Computed values

HISS run on MnAu2 (space group I4/mmm) finished: DOS near E_F (about ±0.2 eV) = 0.296 states/eV per atom, spin polarization around the Fermi energy = -21.16 %, Hill shear modulus = 30.02 GPa, polycrystalline Young's modulus (Hill) = 82.81 GPa, C11 = 119.4 GPa, C12 = 112.3 GPa
GGA-PBEsol run on GdYbLi2F8 (space group I-4, #82) (remark: 4f moments left out) finished: largest local spin magnetic moment μ_spin = 6.798 μB
SevenNet-0 (machine-learned potential) run on AlInCaSe4 (space group I-4, #82) (remark: doubtful: it relaxed to a cell whose proportions differ from the given one's by over 8%) finished: C44 = 12.84 GPa, Voigt-Reuss-Hill Poisson ratio ν_VRH = 0.354, longitudinal sound speed in the polycrystalline material = 2.825 km s⁻¹, transverse sound velocity v_t of the polycrystalline aggregate = 1.343 km s⁻¹, Θ_D (elastic) = 142.6 K
r²SCAN run on Al2Hg2Y (space group I4/mmm, #139), cell parameters taken from YAu2Al2 finished: computed electronic band gap = 0.00 eV
PET-OMat-S (machine-learned potential) run on PtCo5MoTi (space group Pmm2, #25) finished: volume per atom = 12.1 Å3/atom
SevenNet-0 (machine-learned potential) run on 5H-CrBaO3 (remark: not the ground state; without LO-TO splitting) finished: highest phonon wavenumber at q = 0 (without LO–TO splitting) = 569 cm⁻¹
MS2 run on Al3CuP2Te2 (space group P-4m2, #115) (remark: doubtful: it includes the strain energy of another functional's geometry) finished: formation energy per atom = -0.53 eV/atom
LDA run on C10H24As2O4 (space group C2/m, #12) (remark: doubtful) finished: m_e* = 1.73 m₀
HSE06+BSE run on AlB4N5 (space group I-4, #82), uniaxially strained by +3% along [001] finished: refractive index at 589 nm including excitonic effects = 2.180
HSE06+D3(BJ) run on C6H8As2 (space group P21/c), at 8 GPa finished: computed electronic band gap = 1.39 eV
mBEEF run on GaIrTcTa (space group P42/mmc, #131), cell parameters taken from TaTcIrAl finished: DOS near E_F (about ±0.2 eV) = 0.123 states/eV per atom
TASK run on CO2 (carbon dioxide) (space group Pbcn, #60), at 4.5 gigapascals (remark: doubtful) finished: m_e* = 2.52 m₀